Simulation summary

| Compound | System | Method | Remark | Result |
|---|---|---|---|---|
| bare CoSi2(111), ending in a Si-Co-Si trilayer | ordered monolayer of the amine C18H39N (R-NH2 → RNH2*, R = octadecyl) | r2SCAN+rVV10 on rev-vdW-DF2 geometries | not checked against measurements; a small difference, which magnifies errors; at one density or more, not every molecule is bonded to the surface | reaction energy per additional molecule as coverage goes from 3.28 to 4.10 nm⁻² (negative if favourable) -1.7 eV; reaction energy per additional molecule as coverage goes from 4.10 to 5.47 nm⁻² (negative if favourable) 2.2 eV |
| Ta(110) (clean surface) | ordered monolayer of the sulfonic acid C18H38O3S (R-SO3H → RSO3* + ½ H2, R = octadecyl) | r2SCAN+rVV10 on rev-vdW-DF2 geometries | not checked against measurements; a small difference, which magnifies errors | reaction energy per additional molecule as coverage goes from 3.72 to 4.35 nm⁻² (negative if favourable) -3.7 eV; reaction energy per additional molecule as coverage goes from 4.35 to 5.21 nm⁻² (negative if favourable) -4.2 eV |
| Ir(111) (clean surface) | ordered monolayer of the thiol C6H5F9S (R-SH → RS* + ½ H2, R = 1H,1H,2H,2H-perfluorohexyl) | optB88-vdW on rev-vdW-DF2 geometries | not checked against measurements; a thicker slab probably binds a little more strongly; a small difference, which magnifies errors | reaction energy per additional molecule as coverage goes from 2.24 to 2.62 nm⁻² (negative if favourable) -2.8 eV; reaction energy per additional molecule as coverage goes from 2.62 to 3.14 nm⁻² (negative if favourable) -2.1 eV |
| bare WC(0001), ending in W | ordered monolayer of the amine C10H6F17N (R-NH2 → RNH2*, R = 1H,1H,2H,2H-perfluorodecyl) | rev-vdW-DF2 | not checked against measurements; a small difference, which magnifies errors | reaction energy per additional molecule as coverage goes from 2.28 to 2.73 nm⁻² (negative if favourable) -1.5 eV; reaction energy per additional molecule as coverage goes from 2.73 to 3.42 nm⁻² (negative if favourable) -2.3 eV |
| pristine AlN(101̄0) | ordered monolayer of the phosphonic acid C12H27O3P (R-PO(OH)2 → RPO3H* + H*, R = dodecyl, H* on a surface anion) | rev-vdW-DF2 | not checked against measurements; a small difference, which magnifies errors; at one density or more, protons moved, so the layer isn't quite the equation's product | reaction energy per additional molecule as coverage goes from 2.59 to 3.24 nm⁻² (negative if favourable) -7.8 eV |
| W(110) (clean surface) | ordered monolayer of the sulfonic acid C18H38O3S (R-SO3H → RSO3* + ½ H2, R = octadecyl) | optB88-vdW on rev-vdW-DF2 geometries | not checked against measurements; a small difference, which magnifies errors | reaction energy per additional molecule as coverage goes from 3.54 to 4.04 nm⁻² (negative if favourable) -4.6 eV; reaction energy per additional molecule as coverage goes from 4.04 to 4.72 nm⁻² (negative if favourable) -5.6 eV |
| bare tetragonal SrTiO3(001), SrO-ended | ordered monolayer of the thiol C6H6S (R-SH → RS* + H*, R = phenyl, H* on a surface anion) | BEEF-vdW on rev-vdW-DF2 geometries | not checked against measurements; a small difference, which magnifies errors | reaction energy per additional molecule as coverage goes from 2.20 to 3.30 nm⁻² (negative if favourable) -0.8 eV |
| Au(111) (clean surface) | ordered monolayer of the alcohol C4H10O (R-OH → RO* + ½ H2, R = butyl) | rev-vdW-DF2 | not checked against measurements; without the herringbone reconstruction; a small difference, which magnifies errors | reaction energy per additional molecule as coverage goes from 3.92 to 4.58 nm⁻² (negative if favourable) 0.5 eV; reaction energy per additional molecule as coverage goes from 4.58 to 5.49 nm⁻² (negative if favourable) 0.8 eV |
| Pt(111) (clean surface) | ordered monolayer of the phosphonic acid C11H25O4P (R-PO(OH)2 → RPO3H* + ½ H2, R = 11-hydroxyundecyl) | r2SCAN+rVV10 on rev-vdW-DF2 geometries | not checked against measurements; a small difference, which magnifies errors | reaction energy per additional molecule as coverage goes from 3.75 to 4.28 nm⁻² (negative if favourable) -1.7 eV |
| clean monoclinic ZrO₂(001) | ordered monolayer of the alcohol C4H10O (R-OH → RO* + H*, R = butyl, H* on a surface anion) | optB88-vdW on rev-vdW-DF2 geometries | not checked against measurements; the surface may rebuild to a lower form; a small difference, which magnifies errors | reaction energy per additional molecule as coverage goes from 2.48 to 3.73 nm⁻² (negative if favourable) -2.3 eV |
| bare TiO₂(110) in the rutile structure | ordered monolayer of the carboxylic acid C3H6O2 (R-COOH → RCOO* + H*, R = ethyl, H* on a surface anion) | r2SCAN+rVV10 on rev-vdW-DF2 geometries | not checked against measurements; sensitive to the slab's thickness; a small difference, which magnifies errors; at one density or more, not every molecule is bonded to the surface; at one density or more, protons moved, so the layer isn't quite the equation's product | reaction energy per additional molecule as coverage goes from 3.49 to 5.23 nm⁻² (negative if favourable) -0.9 eV |
| bare SnO₂(110) in the rutile structure | ordered monolayer of the phosphonic acid C6H6F9O3P (R-PO(OH)2 → RPO3H* + H*, R = 1H,1H,2H,2H-perfluorohexyl, H* on a surface anion) | optB88-vdW on rev-vdW-DF2 geometries | not checked against measurements; sensitive to the slab's thickness; a small difference, which magnifies errors; at one density or more, a proton has passed between the heads, so the equation gives their average form; at one density or more, protons moved, so the layer isn't quite the equation's product | reaction energy per additional molecule as coverage goes from 2.33 to 3.11 nm⁻² (negative if favourable) -2.5 eV |